ordered LiBa0.5Ca0.5P (P-3m1) / SCAN+rVV10 (remark: doubtful: it includes the strain energy of another functional's geometry) / formation energy: -1.15 eV per atom
VNi3 (P63/mmc) / r²SCAN / formation energy: -0.20 eV per atom
Mg2Zn4InGa3O12 (Pm) / MACE-MPA-0+D3(BJ) (machine-learned potential) / formation energy: -1.93 eV per atom
Mg2HgZn2Se5 (R3m) / r²SCAN / formation energy: -0.95 eV per atom
Ta2AlO6 (P42/mnm) / MACE-MPA-0 (machine-learned potential) / formation energy: -2.99 eV per atom
FeCoGa (I4mm) / GGA-PBEsol / formation energy: -0.15 eV per atom
ZrTa5Ru6 (P2/m) / GGA-PBEsol / formation energy: -0.35 eV per atom
TiCoP (Pnma) / GGA-PBEsol / formation energy: -1.27 eV per atom
Al8PNAs2Bi2Sb2 (Pm) / GGA-PBEsol / formation energy: -0.14 eV per atom
La6CuSe5 (C2/m) / GGA-PBEsol / formation energy: -1.68 eV per atom
Au2CuSn3 (P6322) / r²SCAN / formation energy: -0.08 eV per atom
Cr5Ge3C (P63/mcm) / HSE (remark: doubtful) / formation energy: 0.24 eV per atom